tetragonal Ge2 In1 Nd2 [No. 127]
functional: DFT-r2SCAN
remark: 4f moments left out
magnetic moment: 0.00 Bohr magnetons per atom